Calculated properties

Ti diffusion along the Σ17 (530)[001] symmetric tilt grain boundary in bcc Mo was studied in RPBE (remark: the same calculation in r2SCAN missed its lab check; may depend on the cell's width), where its minimum activation energy over directions, referenced to bulk diffusion equals -1.52 eV and its activation energy in the easiest direction minus the bulk value, plus the segregation energy equals -1.43 eV.